compound & symmetry & case & theory & remark & result \\
\hline
orthorhombic Sn$_{2}$MgAs$_{2}$ & No. 36 & - & MACE-MPA-0 (machine-learned potential) & without LO-TO splitting & top zone-centre optical mode 216 cm-1 \\
rhombohedral BaNa$_{4}$Sb$_{2}$ & No. 166 & - & AM05 & - & conduction-band effective mass 0.09 mₑ \\
tetragonal AlMg$_{2}$Y$_{3}$ & No. 123 & - & HSE06 & - & average DOS within approximately ±0.2 eV of the Fermi level 0.685 states/eV per atom \\
orthorhombic LuLaS$_{3}$ & No. 63 & - & rev-vdW-DF2 & - & harmonic mean of the directional hole effective masses 0.555 mₑ \\
tetragonal NbTiCN & No. 99 & - & MACE-MPA-0 (machine-learned potential) & - & B$_{0}$ 287 GPa \\
tetragonal PdRuTi$_{4}$ & No. 123 & (001) in-plane biaxial strain of -1% & HISS & - & V/N 15.2 Å^3/atom \\
cubic TiSrF$_{6}$ & No. 225 & - & PBEsol & - & polycrystalline Poisson's ratio ν (Hill average) 0.338 \\
tetragonal Mg$_{5}$SeTe$_{4}$ & No. 119 & (001) in-plane biaxial strain of -3% & r2SCAN & - & cell length a 4.375 Å; c lattice constant 32.86 Å; crystallographic density D$_{x}$ 3.753 g/cm3; average nearest-neighbour interatomic distance 2.721 Å; shortest Te–X distance (X in the first shell) 2.767 Å; longest Te bond length in the first coordination shell 2.772 Å \\
orthorhombic MoHf$_{2}$ & No. 63 & +2% strain along the [010] axis, no transverse cell relaxation & r2SCAN & - & average nearest-neighbour interatomic distance 2.747 Å; shortest Mo–X distance (X in the first shell) 2.726 Å; longest Mo bond length in the first coordination shell 2.989 Å \\
rhombohedral Bi$_{2}$ZnTe & No. 160 & - & r2SCAN+rVV10 & doubtful: it includes the strain energy of another functional's geometry & formation energy from the elements -0.15 eV atom⁻¹ \\
LaYCu2O4 & P-3m1 & - & PBEsol & doubtful & harmonic mean of the directional hole effective masses 2.392 mₑ \\
hexagonal PtBaTe & No. 194 & - & LDA & - & computed VBM–CBM gap 0.00 eV \\
orthorhombic Ga$_{4}$PAsSb$_{2}$ & No. 25 & +0.75% [010] uniaxial strain & PBEsol & - & strain energy per atom 0.385 meV per atom; applied uniaxial stress (σ > 0 for tension) 0.699 GPa \\
L12 Cu$_{3}$Al & - & at p = 3 GPa & SCAN & - & average DOS within approximately ±0.2 eV of the Fermi level 0.283 states/eV per atom; Fermi-surface average of v$_{F}$ 11.24 10⁵ m/s \\
monoclinic Zn$_{2}$HgCdS$_{4}$ & No. 8 & -1.5% [010] uniaxial strain & PBEsol & doubtful & average electronic part of the relative permittivity 7.042; directionally averaged long-wavelength refractive index 2.654 \\
CaCo3B & Pm-3m & - & HSE06 & doubtful & V/N 14.3 Å^3/atom \\